{"compound": "Ga on Ta's site in amorphous Ta4N5", "system": "mean over sites", "method": "PBEsol on r2SCAN geometries", "remark": "not checked against measurements; a learned potential made the glass", "substitution energy relative to bulk Ga and bulk Ta [eV]": 2.08}
{"compound": "substitutional W impurity at a lattice site 4.2 Å beneath the (0001) surface of Ru", "method": "BEEF-vdW on rescaled rev-vdW-DF2 geometries", "remark": "the same calculation in rev-vdW-DF2 missed its lab check on pure metals", "W_Ru defect formation energy with chemical potentials from solid W and solid Ru [eV]": -0.20}
{"compound": "Rh on Ti's site in amorphous TiN", "system": "mean over sites", "method": "PBEsol on r2SCAN geometries", "remark": "not checked against measurements; a learned potential made the glass", "substitution energy relative to bulk Rh and bulk Ti [eV]": 3.10}
{"compound": "substitutional Ti impurity at a lattice site 2.2 Å beneath the (110) surface of Nb", "method": "RPBE on rescaled rev-vdW-DF2 geometries", "remark": "the same calculation in rev-vdW-DF2 missed its lab check on pure metals", "Ti_Nb defect formation energy with chemical potentials from solid Ti and solid Nb [eV]": 0.04, "segregation energy E_seg with respect to the same type of site at a depth of 4.6 Å (negative if this site is favoured) [eV]": -0.03}
{"compound": "one zirconium atom incorporated on the nickel sublattice of NiSi at 1.7 Å below the Ni/Si-terminated (111) face", "system": "axes b < a < c, Zr relaxes off the site", "method": "RPBE on rescaled rev-vdW-DF2 geometries", "remark": "the same calculation in rev-vdW-DF2 missed its lab check on pure metals; a whole plane shifted sideways, so it may depend on the slab's size; metastable, as a structure with a displaced host atom lies lower", "substitution energy ΔE_sub (Zr source: solid Zr, Ni sink: bulk ferromagnetic Ni) [eV]": 0.57}
{"compound": "substitutional Cl impurity at a lattice site 1.8 Å beneath the (100) surface of Cu", "method": "RPBE on rescaled rev-vdW-DF2 geometries", "remark": "the same calculation in rev-vdW-DF2 missed its lab check on pure metals; metastable, as the impurity lies over 1 eV lower away from the site", "E_sub (Cl from HCl(g) − ½H₂(g), Cu to Cu(s)) [eV]": 2.69, "segregation energy E_seg with respect to the same type of site at a depth of 5.4 Å (negative if this site is favoured) [eV]": 0.10}
{"compound": "C54-TiSi₂(111) slab with one F atom substituted at the Ti site 4.7 Å below its Si-terminated surface", "system": "axes a < b < c, F relaxes off the site", "method": "r2SCAN+rVV10 on rescaled rev-vdW-DF2 geometries", "remark": "the same calculation in rev-vdW-DF2 missed its lab check on pure metals; the clean surface is partly reconstructed", "E_sub (F from HF(g) − ½H₂(g), Ti to Ti(s)) [eV]": 4.56}
{"compound": "Al/Ru-terminated RuAl(110) with one Ru atom 2.1 Å below the surface replaced by F", "system": "F relaxes off the site", "method": "BEEF-vdW on rescaled rev-vdW-DF2 geometries", "remark": "the same calculation in rev-vdW-DF2 missed its lab check on pure metals", "E_sub (F from HF(g) − ½H₂(g), Ru to Ru(s)) [eV]": 2.07, "segregation energy E_seg with respect to the same type of site at a depth of 4.2 Å (negative if this site is favoured) [eV]": -0.52}
{"compound": "substitutional N at the W site 3.1 Å below the Si-terminated (112) surface of tetragonal WSi₂", "system": "N relaxes off the site", "method": "r2SCAN+rVV10 on rescaled rev-vdW-DF2 geometries", "remark": "the same calculation in rev-vdW-DF2 missed its lab check on pure metals; metastable, as a structure with a displaced host atom lies lower", "reaction energy of N-for-W substitution by NH₃ gas, with 3/2 H₂(g) and solid W as by-products [eV]": 3.49, "segregation energy E_seg with respect to the same type of site at a depth of 5.1 Å (negative if this site is favoured) [eV]": -1.28}
{"compound": "Si in place of one Ir atom 2.2 Å below the Ir(111) surface", "method": "BEEF-vdW on rescaled rev-vdW-DF2 geometries", "remark": "the same calculation in rev-vdW-DF2 missed its lab check on pure metals", "Si_Ir defect formation energy with chemical potentials from solid Si and solid Ir [eV]": -0.69, "segregation energy E_seg with respect to the same type of site at a depth of 4.4 Å (negative if this site is favoured) [eV]": -0.45}
{"compound": "Ru substituting for one Mo atom in the first layer of the Mo(111) surface", "method": "r2SCAN+rVV10 on rescaled rev-vdW-DF2 geometries", "remark": "the same calculation in rev-vdW-DF2 missed its lab check on pure metals", "Ru_Mo defect formation energy with chemical potentials from solid Ru and solid Mo [eV]": -0.21, "segregation energy E_seg with respect to the same type of site at a depth of 5.2 Å (negative if this site is favoured) [eV]": -0.79}
{"compound": "F in place of one Ti atom 2.2 Å below the TiN(100) surface", "system": "F relaxes off the site", "method": "BEEF-vdW on rescaled rev-vdW-DF2 geometries", "remark": "the same calculation in rev-vdW-DF2 missed its lab check on pure metals; metastable, as a structure with a displaced host atom lies lower", "E_sub (F from HF(g) − ½H₂(g), Ti to Ti(s)) [eV]": 5.21}